PBE+D3(BJ) run on BiSb3Te6 (Pm, no. 6), 2D form, 1 monolayer (remark: doubtful) finished: hole conductivity effective mass (directional harmonic mean) = 0.271 m₀
r2SCAN run on Mg2ZnCd5O8 (Pm, no. 6) finished: hole conductivity effective mass (directional harmonic mean) = 0.544 m₀, ΔH_mix relative to MgZn3O4 (Pm) and MgCd3O4 (Pm) = 7.845 meV per atom
r2SCAN run on Si3As3N (P63/m) finished: hole conductivity effective mass (directional harmonic mean) = 0.351 m₀
PBEsol run on AgCuCl2 (P3m1, no. 156) (remark: doubtful: the gap is so narrow that the bands may be inverted) finished: hole conductivity effective mass (directional harmonic mean) = 0.645 m₀